Computed values

DFT (r2SCAN) gives Y2MgFe2 (P4/mbm, tetragonal) an atomic volume of 21.9 A^3/atom.

DFT (r2SCAN) gives Rh3Pt2B2 (C2/m) a Rh 4d orbital occupancy per atom of 8.2, a band center ε_4d − EF of occupied Rh states of -2.97 eV, a Pt 5d orbital occupancy per atom of 8.9, a band center ε_5d − EF of occupied Pt states of -3.57 eV, a B 2p orbital occupancy per atom of 2.4 and a band center ε_2p − EF of occupied B states of -5.22 eV.

r²SCAN+rVV10 predicts that Rb2Na2HgAs2 (R-3m) has a closest Hg–As contact distance of 2.47 Å, a closest Na–As contact distance of 3.20 Å and a closest Rb–As contact distance of 3.37 Å.

DFT (r2SCAN) gives Ti4NbC4 (I4/m, tetragonal) a mean Ti Bader volume of 8.9 Å3, a mean Nb Bader volume of 16.3 Å3 and a mean C Bader volume of 12.9 Å3.

DFT (r2SCAN) predicts that BaSrZrNbO6 (F-43m, cubic) has a g(EF) of 0.22 per eV per atom.

hybrid DFT (HSE06) predicts that Tl2TcF6 (P-3m1, trigonal) has a calculated smallest valence-to-conduction band separation at the same k-point of 4.33 eV.

DFT (r2SCAN) gives LaPO4 (Cmcm, orthorhombic) a closest P–O contact distance of 1.54 Å and a closest La–O contact distance of 2.44 Å.

DFT (r2SCAN) predicts that TaNi5Cu2 (I4/mmm, tetragonal) has a magnitude of the Cu quadrupole coupling constant of 0.952 MHz and a maximum copper nuclear quadrupole resonance (NQR) frequency of 0.476 MHz.

DFT (r2SCAN) gives Y5AgAl2 (I4/mcm, tetragonal) an Y 4d orbital occupancy per atom of 2.0, a band center ε_4d − EF of occupied Y states of -1.34 eV, an Ag 4d orbital occupancy per atom of 9.7, a band center ε_4d − EF of occupied Ag states of -4.99 eV, an Al 3p orbital occupancy per atom of 2.5 and a band center ε_3p − EF of occupied Al states of -1.71 eV.

DFT (r2SCAN) gives RbKCO3 (C2/c, monoclinic) a mean Rb Bader volume of 25.3 Å3, a mean K Bader volume of 18.5 Å3, a mean C Bader volume of 3.5 Å3 and a mean O Bader volume of 17.0 Å3.

DFT (r2SCAN) gives FeIr2 (P-3m1, trigonal) an absorption cross section per unit volume of a small sphere in water from 400 to 700 nm of 10 μm²/μm³ and an absorption cross section per unit volume of a small sphere in water from 700 to 1350 nm of 2.1 μm²/μm³.

DFT (r2SCAN) gives Mn2Pd6Pt (C2/m, monoclinic) a bulk elastic modulus of 170 GPa.